First-principles data

amorphous SiO2 film surface with an areal OH density of 4.1/nm², reaction [C2H3O2]* + Ru(PhEt)(Et-chd) → [C2H3O2]Ru(PhEt)* + Et-chd (Ru(PhEt)(Et-chd) = (1-ethyl-1,4-cyclohexadiene)(ethylbenzene)ruthenium) at a full inhibitor layer of acetic acid (bound by AcOH + OH* → C2H3O2* + H2O; 3.4 per nm²), 1.45 nm² cell, gas at 10 Pa; transition-state theory on optB88-vdW//r2SCAN+rVV10 (remark: not checked against measurements; from a constrained structure, not a true saddle; one patch of a glass that a learned potential made; the products lie above the transition state; the slab has a lower form; with estimated vibrations); Ea(from adsorbed state, 250 °C) in the Arrhenius rate law: 2.23 eV; log10 of the rate constant from the adsorbed state in s⁻¹ at 250 °C: -8.5; log10 of the fraction of impinging molecules that react at 250 °C: -18.9